Simulation summary

Calculations on adsorbed MoO<sub>2</sub>Br<sub>2</sub> on β-phase Mo<sub>2</sub>N(001) with a mixed Mo–N termination with rev-vdW-DF2 yield a shortest bond from adsorbate Mo to surface Mo of 2.72 Å, a shortest bond from adsorbate Br to surface Mo of 2.62 Å, a shortest bond from adsorbate O to surface Mo of 1.98 Å, a Mo-Br bond length within the adsorbate of 2.69 Å and a longest Mo-O bond length within the adsorbate of 1.85 Å. Calculations on SiCl<sub>3</sub>CH<sub>3</sub> on Ir(111) with r²SCAN+rVV10//rev-vdW-DF2 (remark: the same calculation in rev-vdW-DF2 missed its lab check on binding energies) yield a harmonic free energy of adsorption at 10 Pa (200 °C) of 0.50 eV, a harmonic free energy of adsorption at 10 Pa (300 °C) of 0.73 eV and a harmonic free energy of adsorption at 10 Pa (400 °C) of 0.97 eV. Calculations on the surface reaction cyclo[CH(O)CH<sub>2</sub>CHCHCHCH](ads) → cyclo[CH(O)CHCHCHCHCH](ads) + H(ads) on Rh(111) with rev-vdW-DF2 (remark: this method missed its lab check; the saddle is mainly another motion than the bond's breaking) yield an activation barrier from the adsorbed reactant of 0.41 eV. With HSE06 on r²SCAN geometries, we obtain for a Zn atom (bonded to 4 O; 2.66 Å from the defect) at interstitial H (charge +1; as a hydroxyl; nearest metals Zn at 2.6 Å, Zn at 2.7 Å, Zn at 2.8 Å, Zn at 3.0 Å and Zn at 3.0 Å) in amorphous Ga-Zn oxide (Ga:Zn = 1:5) (remark: such values missed their lab check; a learned potential made the glass; includes a lasting rearrangement of the glass) a quadrupole coupling C_Q of ⁶⁷Zn of 17.8 MHz. Calculations on decohesion at a (0001) layer of titanium atoms substituting for ruthenium in hexagonal Ru (P6<sub>3</sub>/mmc, #194) (3.95 Ti per nm² or 1 per 4 primitive cells of the plane, neutral cell, cut between atomic planes 2.13 Å apart) with r2SCAN yield a rigid separation energy (at a rigid opening of 0.25 Å) of 0.444 J/m², a rigid separation energy (at a rigid opening of 0.45 Å) of 1.135 J/m², a rigid separation energy (at a rigid opening of 0.55 Å) of 1.510 J/m², a rigid separation energy (at a rigid opening of 0.65 Å) of 1.885 J/m², a rigid separation energy (at a rigid opening of 0.9 Å) of 2.771 J/m² and a rigid separation energy (at a rigid opening of 1.4 Å) of 4.143 J/m². Calculations on an isolated In atom dissolved in a-SiOₓ of composition x = 1.5 (charge +1, mean over cells) with r2SCAN (remark: not checked against measurements; the glass is a bond-switching model) yield a barrier to migrate 10 Å from its lowest site of 1.42 eV. Calculations on a vacancy of O in wurtzite BeO (P63mc) (charge +2, atom: Be with 3 O at 1.54 to 1.55 Å, 2.1 Å from the defect) with r²SCAN ΔSCF (remark: such values missed their lab check, which had only other elements) yield a core-level Be 1s binding-energy shift (relative to the perfect crystal) of 1.81 eV, an initial-state part of the Be 1s shift (relative to the perfect crystal) of 1.57 eV and a final-state (screening) part of the Be 1s shift (relative to the perfect crystal) of 0.24 eV. Calculations on the reaction H2O(g) → OH* + H* (dissociative adsorption) at two neighbouring rebonded atoms at a step's foot (bare Si and bare Si) on clean Si(001)-2×1 with rebonded SB steps (4.73 nm² cell) with transition-state theory on RPBE//r²SCAN+rVV10 (remark: r2SCAN+rVV10 missed its lab check on barriers; the steps were kept buckled, though a level form with spins is lower in some methods) yield a log10 of the rate of crossing the barrier in s⁻¹ (from the gas at 1 Torr, per free site, 1000 °C) of 3.3. Calculations on the reaction Ru(EtCp)2 → C14H17Ru* + H* (by C-H scission; Ru(EtCp)2 = bis(ethylcyclopentadienyl)ruthenium) on clean Mo(110) (1.12 nm² cell) with r²SCAN+rVV10 (remark: this method missed its lab check on barriers; crowded by its periodic images) yield a transition-state energy (relative to the separated reactants) of -3.09 eV. Calculations on the gas-phase reaction e + (CuF)2 → CuF⁺ + CuF + 2e (dissociative ionisation) with B2GP-PLYP-D3(BJ)//ωB97X-D3(BJ) (remark: not checked against measurements) yield a thermochemical threshold energy at 0 K of 12.87 eV. Calculations on SiH4 adsorbed on α-cristobalite SiO2(101) with 4.9 NH2 per nm² (coverage 0.61 per nm², intact) with r²SCAN+rVV10 (remark: not checked against measurements; the surface is metastable, as it has a lower form) yield an adsorption energy (negative if bound) of -0.23 eV. With PBEsol ΔSCF on r²SCAN+rVV10 geometries, we obtain for a Ru atom (in C8H10O2Ru; bonded to 6 C, and to W of the surface) of the adsorbed product of the step Ru(dmbd)(CO)3 → Ru(dmbd)(CO)2* + CO* (dmbd = 2,3-dimethylbutadiene) on clean W(110) (coverage 0.88 per nm²) (remark: its lab check passed, but had no case like this; its calibration, in a metal, may not carry over; the product may have lower forms; less sure for a transition metal in a compound) a core-level Ru 3d5/2 binding energy (from the Fermi level, calibrated to one measured line) of 279.88 eV. Calculations on a free-standing (101) slab of polar orthorhombic (Pca21) Hf<sub>0.5</sub>Zr<sub>0.5</sub>O<sub>2</sub> with 8 cation layers (polar axis c, Hf and Zr in alternate planes, with 3 × (O replaced by 2 F) on each face per 37 Å² cell) with r²SCAN+rVV10 (remark: not checked against measurements) yield a polar displacement in the film's middle as a share of the bulk's (along the bulk's direction) of 67 %, a polar displacement of the cations relative to the anions in the film's middle (in-plane magnitude) of 0.172 Å and a polar displacement of the cations relative to the anions in the film's middle (toward the positive face) of 0.103 Å. With ωB97X-D3(BJ), we obtain for gaseous SiMe(SH) (name: methyl(sulfanyl)silicon) a zero-point energy of 1.264 eV, a lowest harmonic wavenumber of 71 cm-1 and a highest harmonic wavenumber of 3150 cm-1. Calculations on the step along [1-12] on the (110) surface of Cu (Fm-3m) (unreconstructed, one layer high, from the vicinal (13 11 -1) surface with terraces 12.4 Å wide) with PBEsol (remark: the same calculation in r2SCAN+rVV10 missed its lab check) yield a step formation energy per period of 168 meV and a step formation energy per length of 38.4 meV/Å. With LDA, we obtain for orthorhombic Pca2₁ HfO<sub>2</sub> (clamped to the polar phase's (001) plane at -2% biaxial strain, in its own lowest orientation) (remark: not checked against measurements) a shortest edge of the pseudocubic cell of 4.878 Å, a middle edge of the pseudocubic cell of 5.079 Å and a longest edge of the pseudocubic cell of 5.199 Å. Calculations on a germanium dopant on a zirconium site (Ge<sub>Zr</sub>) in tetragonal ZrO<sub>2</sub> (P4<sub>2</sub>/nmc, #137) with r²SCAN with HSE06 band edges (remark: the host's gap may be too narrow; the carriers probably lie mostly on the host's atoms) yield a transition level above valence band (0/-2) of 4.39 eV and a transition level below conduction band (0/-2) of 1.32 eV. With r²SCAN on HSE06 geometries, we obtain for interstitial Ti in beta-Si3N4 (P63/m) (charge +2, spin 1, about S6 symmetry, nucleus: N with 3 Si at 1.77 to 1.78 Å and 1 Ti at 2.39 Å, 2.39 Å from the atom with the most spin, mean of 6 alike) a quadrupole coupling eQVzz/h of ¹⁴N of -1.38 MHz and a net spin on the atom (in its Voronoi cell) of 0.011 electrons. Calculations on the gas-phase ligand-exchange reaction WF<sub>6</sub> + AlH<sub>3</sub> → WHF<sub>5</sub> + AlH<sub>2</sub>F with transition-state theory with Eckart tunneling on CCSD(T)//ωB97X-D3(BJ) (remark: not checked against measurements; overstated, as the saddle lies below the reactants; the pair may be trapped as a complex; its basis overbinds saddles with such heavy atoms, so the barrier is probably too low) yield a log10 of the rate constant in cm³ molecule⁻¹ s⁻¹ (100 °C, high-pressure limit) of -12.9, a log10 of the rate constant in cm³ molecule⁻¹ s⁻¹ (200 °C, high-pressure limit) of -12.7, a log10 of the rate constant in cm³ molecule⁻¹ s⁻¹ (300 °C, high-pressure limit) of -12.6 and a log10 of the rate constant in cm³ molecule⁻¹ s⁻¹ (400 °C, high-pressure limit) of -12.5. With r2SCAN, we obtain for the jump of one host Al atom into a neighboring Al vacancy in Cu2Al3 (P-3m1) (2.8 Å jump with fractional vector 0.33, 0.67, 0.3, from the 2d Al site to an equivalent one) (remark: not checked against measurements) an energy barrier of 0.55 eV. With PBEsol + dilute-defect thermodynamics with r²SCAN vibrations, we obtain for an aluminum vacancy (V<sub>Al</sub>) in cubic OsAl (Pm-3m, #221) (remark: the same calculation in r2SCAN missed its lab check on diffusion in compounds; uses lower magnetic states in which it wasn't relaxed) a log10 of the equilibrium concentration per lattice site at 400 °C (stoichiometric crystal) of -25.3, a log10 of the equilibrium concentration per lattice site at 400 °C (0.2 at.% excess Al) of -27.6 and a log10 of the equilibrium concentration per lattice site at 400 °C (0.2 at.% excess Os) of -23.0. Calculations on dissociative electron capture by gaseous SiF<sub>3</sub>Cl to give SiF<sub>2</sub>Cl + F⁻ with ωB97M-V//ωB97X-D3(BJ) (remark: not checked against measurements) yield a thermochemical threshold energy at 0 K of 3.57 eV. Calculations on a surface Ru atom (bonded to 6 Al and 4 Ru, and to F of the adsorbate; level with the adsorbate-free surface's top heavy atom) beside intact adsorbed MoF6 on bare RuAl(110) surface (coverage 1.00 per nm²) with r²SCAN+rVV10 (remark: partly dissociated, with a bond stretched by over 18%; at best metastable, as a reacted form is lower) yield a shortest bond length Ru-Al of 2.56 Å, a longest bond length Ru-Al of 2.63 Å, a shortest bond length Ru-Ru of 2.96 Å, a longest bond length Ru-Ru of 3.00 Å and a bond length Ru-F (to the adsorbate) of 2.25 Å. With r2SCAN, we obtain for In-substituted wurtzite Ga<sub>0.75</sub>Sc<sub>0.25</sub>N (16.7% cation-site substitution) (stress-free, one quasi-random Ga28Sc12In8N48 cell, lowest unconstrained path found for polarization reversal in 48 formula units) (remark: not checked against measurements) a switching barrier of 86.9 meV per formula unit.